{"formula": "bare Mo(110)", "case": "C atom (in CO; bonded to O, and to 3 Mo of the surface) of reacted COS (split into CO (on Mo) and S (on Mo)), coverage 0.89 per nm²", "xc": "RPBE ΔSCF on r2SCAN+rVV10 geometries", "remark": "not checked against measurements; other products may be lower", "C 1s BE shift (adsorbate-free surface WF added, ref. C bound to O and S in COS gas) [eV]": -5.89}
{"formula": "α-cristobalite SiO2 (101) with silanol number αOH = 4.9 nm⁻² (single silanols)", "case": "C atom (in C12H15Hf; bonded to H, 2 C and Hf; one of 8 alike) of the adsorbed product of the step O-Hf(MeCp)2(OMe)* → O-HfH(MeCp)2* + H2C=O (earlier: Hf(MeCp)2Me(OMe) binds at O-H and loses Me as CH4), adsorbate coverage of 0.61 per nm²", "xc": "HSE06 ΔSCF on r2SCAN+rVV10 geometries", "remark": "not checked against measurements; the product may have lower forms", "core-level C 1s binding-energy shift (relative to C bonded to H, 2 C and Hf in gaseous Hf(MeCp)2Me(OMe), 1.42, 1.42 and 2.50 Å from its heavy neighbours) [eV]": 0.46}
{"formula": "a-InGaZnO4 with OH coverage of 6.9 nm⁻²", "case": "C atom (bonded to 2 H, O and C; one of 4 alike) of intact adsorbed Si(OEt)4, adsorbate coverage of 0.86 per nm²", "xc": "r2SCAN ΔSCF on r2SCAN+rVV10 geometries", "remark": "not checked against measurements; one small patch, and a learned potential made the glass; the surface is metastable, as it has a lower form; partly dissociated, with a bond stretched by over 18%; a bond of the surface opens", "core-level C 1s binding-energy shift (relative to C bonded to 2 H, O and C in gaseous Si(OEt)4) [eV]": -1.03, "initial-state part of the C 1s shift (relative to C bonded to 2 H, O and C in gaseous Si(OEt)4) [eV]": -0.12, "final-state (screening) part of the C 1s shift (relative to C bonded to 2 H, O and C in gaseous Si(OEt)4) [eV]": -0.91}
{"formula": "clean α-Al2O3(0001) slab", "case": "C atom (bonded to 2 H and 2 C; one of 2 alike) of intact adsorbed Ru(EtCp)2, adsorbate coverage of 0.73 per nm²", "xc": "r2SCAN ΔSCF on r2SCAN+rVV10 geometries", "remark": "not checked against measurements", "core-level C 1s binding-energy shift (relative to C bonded to 2 H and 2 C in gaseous Ru(EtCp)2) [eV]": -0.02, "initial-state part of the C 1s shift (relative to C bonded to 2 H and 2 C in gaseous Ru(EtCp)2) [eV]": 0.84, "final-state (screening) part of the C 1s shift (relative to C bonded to 2 H and 2 C in gaseous Ru(EtCp)2) [eV]": -0.86}
{"formula": "bare Ru(0001)", "case": "C atom (bonded to 2 H, C and S) of intact adsorbed EtSH, coverage 0.99 per nm²", "xc": "r2SCAN ΔSCF on r2SCAN+rVV10 geometries", "remark": "not checked against measurements; at best metastable, as a reacted form is lower", "core-level C 1s binding-energy shift (relative to C bonded to 2 H, C and S in gaseous EtSH, after adding the adsorbate-free surface's work function) [eV]": -1.47, "initial-state part of the C 1s shift (relative to C bonded to 2 H, C and S in gaseous EtSH, after adding the adsorbate-free surface's work function) [eV]": 1.43, "final-state (screening) part of the C 1s shift (relative to C bonded to 2 H, C and S in gaseous EtSH, after adding the adsorbate-free surface's work function) [eV]": -2.90}
{"formula": "Si(100)-(2×1), with one H on each dimer atom", "case": "C atom (in C3H6O2; bonded to 3 H and C) of reacted EtCOOH (inserted into a surface Si-Si bond), coverage 0.85 per nm²", "xc": "PBEsol ΔSCF on r2SCAN+rVV10 geometries", "remark": "not checked against measurements; other products may be lower", "core-level C 1s binding-energy shift (relative to C bonded to 3 H and C in gaseous EtCOOH) [eV]": -0.98}
{"formula": "surface-hydroxylated m-HfO2(001) (7.6 OH_br/nm²)", "case": "C atom (in C2H3O2; bonded to 3 H and C) of reacted acetic acid (split into C2H3O2 (on Hf) and H (on O)), adsorbate coverage of 0.95 per nm²", "xc": "r2SCAN ΔSCF on r2SCAN+rVV10 geometries", "remark": "not checked against measurements; other products may be lower", "C 1s core-level shift with respect to C bound to 3 H and another C in gaseous AcOH [eV]": -1.40, "initial-state contribution to the C 1s core-level shift relative to C bonded to 3 H and C in gas-phase AcOH [eV]": -0.21, "core-hole screening contribution to the C 1s binding energy shift with respect to C bound to 3 H and another C in gaseous AcOH [eV]": -1.19}
{"formula": "bare Al(111) slab", "case": "C atom (in C8H10O2Ru; bonded to 3 C and Ru; one of 2 alike) of the adsorbed product of the step Ru(dmbd)(CO)3 → Ru(dmbd)(CO)2* + CO* (dmbd = 2,3-dimethylbutadiene), adsorbate coverage of 0.91 per nm²", "xc": "PBEsol ΔSCF on r2SCAN+rVV10 geometries", "remark": "not checked against measurements; the product may have lower forms", "core-level C 1s binding-energy shift (relative to C bonded to 3 C and Ru in gaseous Ru(dmbd)(CO)3, after adding the adsorbate-free surface's work function) [eV]": -1.79}
{"formula": "4H-SiC", "sg": "P63mc, #186", "case": "nearest-neighbor V_C–P_C pair, 4H polytype, charge -1, on the C site with 4 Si at 1.88 to 1.90 Å, atom: C with 4 Si at 1.84 to 2.29 Å, 3.0 Å from the defect", "xc": "HSE06 ΔSCF on r2SCAN geometries", "remark": "such values missed their lab check", "C 1s core-level shift relative to the same site in the perfect crystal [eV]": -1.14, "C 1s XPS chemical shift vs. the mean of all carbon sites in the defect-free crystal [eV]": -1.17}
{"formula": "bare Ir(111) slab", "case": "C atom (in CH3; bonded to 3 H, and to Ir of the surface) of reacted AlHMe2 (split into CH3Al (on Ir), H (on Ir) and CH3 (on Ir)), adsorbate coverage of 0.98 per nm²", "xc": "PBEsol ΔSCF on r2SCAN+rVV10 geometries", "remark": "not checked against measurements; other products may be lower", "core-level C 1s binding-energy shift (relative to C bonded to 3 H and Al in gaseous AlHMe2, after adding the adsorbate-free surface's work function) [eV]": -1.28}
{"formula": "SiO2/4H-SiC stack with (0001) and (000-1) interfaces (model 4)", "case": "C atom (bonded to 1 N at 1.56 Å and 3 Si at 1.93 to 1.95 Å; bonded to the added N; 1.3 Å into the 4H-SiC from the interface at the Si face (0001) of 4H-SiC) at a C dangling bond (backed by three C, a C on a Si site of the top layer) with N in place of the C (charge 0; 0.9 Å into the 4H-SiC from the interface at the Si face (0001) of 4H-SiC) in a stack", "xc": "r2SCAN ΔSCF on HSE06 geometries", "remark": "atoms' shifts narrowly missed their lab check; one small model of the interface", "C 1s chemical shift relative to the same atom in the absence of the defect [eV]": 0.64}
{"formula": "surface-hydroxylated m-ZrO2(-111) (4.5 OH_br/nm²)", "case": "C atom (in C2H5S; bonded to 3 H and C) of the adsorbed product of the step OH* + EtSH → SEt* + H2O, adsorbate coverage of 0.75 per nm²", "xc": "HSE06 ΔSCF on r2SCAN+rVV10 geometries", "remark": "not checked against measurements; the product may have lower forms", "C 1s binding energy shift relative to C bonded to 3 H and C in gas-phase ethanethiol [eV]": -1.67}